Ti substituting for Al at the Σ9 (221)[1-10] symmetric tilt grain boundary in CsCl-type NiAl, substituting on the most open Al site, one solute atom per 0.74 nm² by r2SCAN meta-GGA (remark: not checked against measurements) -> solute segregation energy, referenced to a substitutional site in bulk NiAl (negative values favour segregation) -0.08 eV